DD-PBE0 gives H_i in a-In-Ta-O (In:Ta = 5:1) (remark: a learned potential made the glass; not checked against measurements; some of its traps are shallow in r2SCAN, and may ionise in a larger cell) an inter-site SD of the energy change on going from the hydride to a hydroxyl beside two trapped electrons at net charge -1 of 0.44 eV.

optB88-vdW//rev-vdW-DF2 gives the reaction IrCp(CO)2* → IrCp(CO)* + CO* on Ir(100) (remark: this method puts whole depositions too far uphill; an adsorbate's ring lies on the surface, and has nearly left its metal) a reaction energy E_rxn, non-interacting separate adsorbates of -0.45 eV.

PBE0-D3(BJ)/SMD//B3LYP-D4 predicts that the cleavage of the Si–Br bond in Si(SiH3)3–Br (a cluster model of halogen-etched silicon) by H3PO4 in aqueous solution (plus 3 explicit H2O, etchant conc. 1 M, proceeding associatively) (remark: this method missed its lab check) has a Gibbs free energy of the intermediate (adduct) relative to the separated reactants at 25 °C of 12.0 kJ/mol and a Gibbs energy of the Si–Br cleavage/H-transfer transition state TS2 at 25 °C relative to the reactants at infinite separation of 17.7 kJ/mol.

LAK on r²SCAN geometries gives a Zn atom (bonded to 4 O; 3.98 Å from the defect) at an O vacancy (charge 0; the missing O was bonded to 4 Zn; nearest metals Zn at 1.6 Å, Zn at 1.9 Å, Zn at 1.9 Å, Zn at 3.0 Å and In at 3.6 Å) in amorphous In-Ga-Zn-O (In:Ga:Zn = 1:1:4) (remark: such values missed their lab check; a learned potential made the glass) a ⁶⁷Zn NQCC (C_Q) of 22.4 MHz.

r²SCAN gives an O atom (neighbours Ga at 1.87 Å (which has 4 O), Ga at 1.88 Å (5 O), Ga at 1.91 Å (5 O)) in amorphous InGaO_x (In/Ga = 1/5) (defect-free, melt-quenched sample 7) (remark: not checked against measurements; a learned potential made the glass) an initial-state O 1s core-level binding energy shift relative to the O average in the defect-free film of 0.52 eV.

PBEsol ΔSCF on r²SCAN+rVV10 geometries predicts that an F atom (bonded to S, and to Hf of the surface) of intact adsorbed SF4 on OH-terminated amorphous HfO2 (6.7 OH nm⁻²) (θ = 0.84 nm⁻²) (remark: its lab check passed, but had no case like this; one small patch, and a learned potential made the glass) has a F 1s BE (vs. E_vac of the adsorbate-free surface, one-point calibration to experiment) of 690.00 eV.

r²SCAN+rVV10 predicts that wurtzite Zn0.67Mg0.33O with Be on 4.17% of the cation sites (stress-free, one quasi-random Zn30Mg16Be2O48 cell, single domain) (remark: not checked against measurements) has a piezoelectric stress constant e33 of 1.44 C m⁻², a piezoelectric stress constant e31 of -0.65 C m⁻², a piezoelectric stress constant e15 of -0.48 C m⁻² and a clamped-film piezoelectric coefficient e31,f of -1.44 C m⁻².

r²SCAN+rVV10 gives the etch step (*N)SiF3 + COF2(g) → *N(COF) + SiF4(g) (COF2 breaking the last Si-N back bond; once the site has reacted with 2 HF) on (0001) surface of β-Si3N4 terminated by F (6.0 nm⁻²) and NH (6.0 nm⁻²) (A_cell = 1.50 nm²) (remark: one edge is a state of the slab's back) an energy of the highest occupied state of the initial slab, referenced to vacuum of -6.38 eV, an E_LUMO − E_vac of the slab before reaction of -1.76 eV and a highest occupied orbital energy ε_HOMO of the slab relative to E_vac (post-step, any volatile product removed) of -6.51 eV.

PBE0-D3(BJ)/SMD//B3LYP-D4 predicts that the aqueous cleavage of the Si-Sb bond of SiH2(OH)-SbH2 (a cluster model of antimony-doped silicon) by HF2⁻ with NH4⁺ (3 further explicit waters, etchant at 1 mol/L, its parts already together, associative path) (remark: this method missed its lab check; in ωB97M-V/SMD it lies below a neighboring minimum, so is no barrier from that side) has a G(TS3, H transfer) − G(isolated reactants) at 25 °C of 25.2 kJ/mol.

HSE06 on r²SCAN geometries predicts that a Zn atom (bonded to 4 O; 3.94 Å from the defect) at an O vacancy holding one H (charge +1; as H on metal; the missing O was bonded to 1 Ga and 2 Zn; nearest metals Ga at 1.7 Å, Zn at 1.9 Å, Zn at 2.1 Å, Ga at 3.2 Å and Zn at 3.2 Å) in amorphous GaZnO_x (Ga/Zn = 1/5) (remark: such values missed their lab check; a learned potential made the glass) has a ⁶⁷Zn NQCC (C_Q) of 27.2 MHz.

HISS predicts that a near-interface V_Ga at Al2SiO5/GaN(0001) (1.5 Å into the GaN from interface 2, the N face, (000-1), of GaN against Al2SiO5, at a site bonded to 4 N, Fermi level at the VBM of GaN, against α-Ga) (remark: one site in one model; not converged with the cell's size; a hybrid's energy for a metal is a doubtful reference; not checked against measurements) has a formation energy (q = -3) of 14.95 eV.

r²SCAN molecular dynamics predicts that the P recoil in GaP (F-43m) ([0.32 -0.48 1] recoil in a 144-atom cell at 0 K, 4-fold Ga coordination, launched 26° from the vector to a bonded neighbour, initial line of flight passing 1.0 Å from the Ga atom 2.1 Å ahead) has a largest single-atom E_kin excluding the struck atom, following a recoil of 29.7 eV of 8.6 eV, a largest single-atom E_kin excluding the struck atom, following a recoil of 35.7 eV of 9.8 eV and a largest single-atom E_kin excluding the struck atom, following a recoil of 42.8 eV of 11.1 eV.

r²SCAN on r²SCAN+rVV10 geometries gives a Cl atom (bonded to Si of the surface) of reacted SnCl4 (split into Cl3Sn (on Si) and Cl (on Si)) on OH- and H-passivated Si(100)-2×1 (one of each per dimer, OH lining one side of the row and H the other) (θ = 0.85 nm⁻²) (remark: the surface is metastable, as it has a lower form; other products may be lower) a ground-state QTAIM charge of Cl of -0.76 e, a final-state partial charge on Cl from Bader analysis, including the charge of the core hole of -0.02 e and a Bader electron gain ΔN of the adsorbate in response to core ionization (overestimates the transferred charge) of 0.16.

r²SCAN+rVV10 predicts that a shorted capacitor of polar (Pca21) Hf0.5Zr0.5O2 (001) between Mo(110) electrodes (8 cation planes thick, ordered alloy, bcc Mo strained to fit the film, abrupt single-domain model, polarization counted from cubic fluorite, polarized from bottom to top, with one added H atom between cation planes 4 and 5 from the bottom, one per 79 Å², neutral cell) (remark: not checked against measurements) has a closest H–O separation for the added H after ionic relaxation of 0.97 angstrom and a closest H–Hf separation for the added H after ionic relaxation of 2.41 angstrom.

r²SCAN ΔSCF on r²SCAN+rVV10 geometries predicts that a C atom (bonded to 3 H and Pt; one of 3 alike) of intact adsorbed Pt(MeCp)Me3 on OH-terminated amorphous InGaZnO4 (6.9 OH nm⁻²) (θ = 0.86 nm⁻²) (remark: not checked against measurements; one small patch, and a learned potential made the glass; the surface is metastable, as it has a lower form; partly dissociated, with a bond stretched by over 18%; a bond of the surface opens) has a core-level C 1s binding-energy shift (relative to C bonded to 3 H and Pt in gaseous Pt(MeCp)Me3) of -0.42 eV, an initial-state part of the C 1s shift (relative to C bonded to 3 H and Pt in gaseous Pt(MeCp)Me3) of 0.36 eV and a final-state (screening) part of the C 1s shift (relative to C bonded to 3 H and Pt in gaseous Pt(MeCp)Me3) of -0.78 eV.

r²SCAN+rVV10 predicts that one Ar atom in amorphous HfAl2O5 (at one cell's bottleneck, in a ring of 4 Al, 1 Hf and 5 O atoms, centred 1.84 Å from the nearest atom of the undisturbed glass, closest contact Ar to O 2.38 Å, at the transition state) (remark: a learned potential made the glass) has a net Bader charge of the argon atom of -0.06 e, a largest single-atom displacement of the glass network of 0.62 angstrom and a strain energy of the glass network of 1.70 eV.

rev-vdW-DF2 predicts that the formation of HCO* and OH* from HCOOH* on molybdenum (110) precovered with C6H6 at an areal density of 1.7 × 10¹⁴ cm⁻² (slab cell with a surface area of 1.75 nm²) (remark: this method missed its lab check on clean surfaces' barriers; the clean surface's cell may differ in width) has a ΔΔE_TS (covered − clean, each vs. gas phase) of -0.09 eV.

CCSD(T)//ωB97X-D3(BJ) gives the ligand redistribution HfH3Cl(g) + AlH3(g) → HfH4(g) + AlH2Cl(g) (remark: not checked against measurements) a ΔH_rxn at 298 K of 64.4 kJ/mol.

r²SCAN molecular dynamics predicts that the recoil ejection of AlCl from the surface of pristine Al(110) after an uptake of 4.4 Cl atoms nm⁻² (kick along the outward normal to the group fragment of 1 Al and 1 Cl as a whole with ligands that it shared with its neighbours, which has 7 Al-Al, 1 Al-Cl and 1 Cl-Al bonds to the surface and whose Al lies 2.12 Å below the highest atom, 0.90 nm² cell at 0 K, one trajectory after a recoil of 3.208 eV) has a kinetic energy of the fragment of 1 Al and 1 Cl along the normal (at 17.05 fs) of 2.48 eV, a kinetic energy of the fragment of 1 Al and 1 Cl along the normal (at 40.2 fs) of 1.42 eV, a kinetic energy of the fragment of 1 Al and 1 Cl along the normal (at 64.8 fs) of 1.29 eV, a kinetic energy of the fragment of 1 Al and 1 Cl along the normal (at 89.43 fs) of 1.17 eV, a kinetic energy of the fragment of 1 Al and 1 Cl along the normal (at 116.7 fs) of 0.94 eV and a kinetic energy of the fragment of 1 Al and 1 Cl along the normal (at 147.87 fs) of 0.64 eV.

r²SCAN predicts that one excess Re atom in Mo3Si (Pm-3n) (on a Si site, having kicked out the Si atom) has a Re Bader charge of -0.86 e, an atomic magnetic moment of rhenium of 0 μ_B, a relaxation volume ΔV_rel of 25.3 Å^3, a d_min(Re-Si) of 2.37 angstrom and a d_min(Re-Mo) of 2.64 angstrom.

RPBE gives interstitial N next to a vacancy of Al in Al2Ca (Fd-3m) (in a hole beside the vacant site) (remark: not checked against measurements) a relative formation energy of N (most stable site = 0) under extreme Al-rich conditions, at which a native defect forms at no energy cost of 1.39 eV, a relative formation energy of N (most stable site = 0) under extreme Ca-rich conditions, at which a native defect forms at no energy cost of 0.41 eV and a formation energy relative to the most stable N site, at the midpoint of the chemical potential range of 0.90 eV.

GGA-PBEsol predicts that a single Ru adatom on Cu(111) with Ti in a quarter of its top layer (remark: the same calculation in r2SCAN+rVV10 missed its lab check on metal adatoms; the added element's arrangement is assumed) has an adsorption energy relative to the free atom (negative = bound) of -5.920 eV.

HSE06 on r²SCAN geometries predicts that an O atom (bonded to 2 In and 1 Ga; 3.94 Å from the defect) at an O vacancy (charge +2; the missing O was bonded to 1 In and 2 Ga; nearest metals In at 2.0 Å, Ga at 2.3 Å, Ga at 2.5 Å, Ga at 3.5 Å and Ga at 3.7 Å) in amorphous In-Ga-Zn-O (In:Ga:Zn = 2:3:1) (remark: such values missed their lab check; a learned potential made the glass; includes a lasting rearrangement of the glass; the sign means little, as η is near 1) has an oxygen-17 quadrupolar coupling C_Q of 2.99 MHz.

HSE06 on r²SCAN geometries predicts that an O atom (bonded to 1 In, 1 Ga and 1 Zn; 3.26 Å from the defect) at an O vacancy holding two H (charge 0; as two H on metals; the missing O was bonded to 2 Ga and 2 Zn; nearest metals Zn at 1.9 Å, Ga at 2.0 Å, Ga at 2.1 Å, Zn at 2.4 Å and Zn at 3.4 Å) in amorphous In-Ga-Zn oxide (In:Ga:Zn = 1:3:2) (remark: such values missed their lab check; a learned potential made the glass) has an oxygen-17 quadrupolar coupling C_Q of 6.88 MHz.